Computed values

crystal	space group	case	theory	remark	energy of substitution [eV]
CoPtNi2Al2 intermetallic	P4mm, no. 99	Cu incorporated on the Co sublattice, 1 out of 4	r²SCAN+rVV10	doubtful: it includes the strain energy of another functional's geometry	-0.02